Computed values

* initially bare monoclinic HfO2(-111), then modified (O replaced by 2 F: 5.3 per nm²), recoil ejection of HfF from the surface, kick along the outward normal to the group HfF as a whole, which has 3 Hf-O and 4 Hf-F bonds to the surface and whose Hf lies 1.86 Å below the highest atom, 1.31 nm² cell at 0 K: r2SCAN molecular dynamics (remark: not checked against measurements; may be off, as the trajectory didn't conserve energy well) outward kinetic energy left to the HfF3O once it has escaped (estimated after a recoil of 20.54 eV) 1.65 eV